First-principles data

DFT (LDA) run on Fe3As2 [P-3m1, trigonal] finished: mean density of states in a window of roughly ±0.2 eV centred on E_F = 1.178 states/eV per atom, DOS spin polarization near E_F = -31.15 %, largest local magnetic moment (spin contribution) = 0.488 Bohr magnetons
revTPSS run on VWAuPt [Pmmm, orthorhombic], constrained to the VWRhPt lattice finished: mean density of states in a window of roughly ±0.2 eV centred on E_F = 0.942 states/eV per atom, mean Fermi speed = 3.355 10⁵ m/s
DFT (LDA) run on zirconium carbosulfide MAX phase, (10-10) biaxial strain, ε = +1.5% finished: mean density of states in a window of roughly ±0.2 eV centred on E_F = 0.213 states/eV per atom
DFT-r2SCAN run on TiWPt6 [P-6m2, hexagonal] finished: mean density of states in a window of roughly ±0.2 eV centred on E_F = 0.545 states/eV per atom